Simulation summary

Within PBEsol ΔSCF on r2SCAN+rVV10 geometries, a surface Ru atom (bonded to 6 Al and 4 Ru, and to N of the adsorbate; 0.1 Å above the adsorbate-free surface's top heavy atom; one of 2 alike) beside intact adsorbed N2H4 on bare, unpassivated (110) RuAl (1.00 nm⁻² coverage) (remark: its lab check passed, but had no case like this) is found to have a core-level Ru 3d5/2 binding-energy shift (relative to the substrate's own line) of 0.20 eV.